| Compound | Symmetry | Theory | Result |
|---|---|---|---|
| monoclinic CsCeGeSe₄ | No. 4 | r2SCAN+rVV10 shifted to the HSE06 gap | long-wavelength refractive index 2.21; optical permittivity ε_opt 4.90; n(589 nm) 2.31; double refraction at long wavelengths 0.099; birefringence at a wavelength of 589 nm 0.127; direct optical absorption onset E_onset at 1 μm⁻¹ 2.67 eV |
| cubic Cs₂AgYCl₆ | No. 225 | r2SCAN+rVV10 shifted to the HSE06 gap | long-wavelength refractive index 1.74; optical permittivity ε_opt 3.02; n(589 nm) 1.76; Abbe number (νd) 42; direct optical absorption onset E_onset at 1 μm⁻¹ 5.71 eV; theoretical energy difference ΔE (absorption onset minus band gap) 0.30 eV |
| BaUON2 | P4/mmm | r2SCAN shifted to the HSE06 gap+SOC | long-wavelength refractive index 2.87; optical permittivity ε_opt 8.25; n(589 nm) 3.08; double refraction at long wavelengths 0.681; birefringence at a wavelength of 589 nm 0.703; direct optical absorption onset E_onset at 1 μm⁻¹ 1.23 eV |
| orthorhombic PbCuScS₃ | No. 63 | r2SCAN shifted to the HSE06 gap+SOC | long-wavelength refractive index 3.08; optical permittivity ε_opt 9.50; n(589 nm) 3.58; double refraction at long wavelengths 0.067; birefringence at a wavelength of 589 nm 0.098; direct optical absorption onset E_onset at 1 μm⁻¹ 2.37 eV |
| K2AgIrBr6 | R-3 | r2SCAN+rVV10 shifted to the HSE06 gap | long-wavelength refractive index 2.18; optical permittivity ε_opt 4.74; n(589 nm) 2.36; double refraction at long wavelengths 0.013; birefringence at a wavelength of 589 nm 0.004; direct optical absorption onset E_onset at 1 μm⁻¹ 2.45 eV |
| tetragonal Rb₂KMg₂F₇ | No. 139 | r2SCAN shifted to the HSE06 gap | long-wavelength refractive index 1.43; optical permittivity ε_opt 2.04; n(589 nm) 1.43; double refraction at long wavelengths 0.001; birefringence at a wavelength of 589 nm 0.001; Abbe number (νd) 120 |
| W(PO4)F | C2/c | r2SCAN+U shifted to the HSE06 gap | long-wavelength refractive index 1.81; optical permittivity ε_opt 3.28; n(589 nm) 1.90; double refraction at long wavelengths 0.111; birefringence at a wavelength of 589 nm 0.148; direct optical absorption onset E_onset at 1 μm⁻¹ 2.20 eV |
| monoclinic Hf₂CoIrSb₂ | No. 6 | r2SCAN shifted to the HSE06 gap | long-wavelength refractive index 3.84; optical permittivity ε_opt 14.7; n(589 nm) 4.81; double refraction at long wavelengths 0.017; birefringence at a wavelength of 589 nm 0.019; direct optical absorption onset E_onset at 1 μm⁻¹ 2.02 eV |
| orthorhombic SrPb₂Se₃ | No. 71 | r2SCAN+rVV10 shifted to the HSE06 gap | long-wavelength refractive index 3.21; optical permittivity ε_opt 10.3; n(589 nm) 4.25; double refraction at long wavelengths 0.297; birefringence at a wavelength of 589 nm 1.413; direct optical absorption onset E_onset at 1 μm⁻¹ 1.97 eV |
| tetragonal Ba₂Zr₆PCl₁₇ | No. 87 | r2SCAN+rVV10 shifted to the HSE06 gap | long-wavelength refractive index 2.76; optical permittivity ε_opt 7.61; n(589 nm) 2.54; double refraction at long wavelengths 0.082; birefringence at a wavelength of 589 nm 0.027; direct optical absorption onset E_onset at 1 μm⁻¹ 0.88 eV |
| rhombohedral Li₄Dy₃TmTe₈ | No. 166 | r2SCAN+rVV10 shifted to the HSE06 gap | long-wavelength refractive index 2.77; optical permittivity ε_opt 7.69; n(589 nm) 3.16; double refraction at long wavelengths 0.137; birefringence at a wavelength of 589 nm 0.271; direct optical absorption onset E_onset at 1 μm⁻¹ 2.81 eV |
| monoclinic tetrafluoroethene | No. 14 | r2SCAN+rVV10 shifted to the HSE06 gap | long-wavelength refractive index 1.48; optical permittivity ε_opt 2.19; n(589 nm) 1.49; double refraction at long wavelengths 0.214; birefringence at a wavelength of 589 nm 0.231; Abbe number (νd) 54 |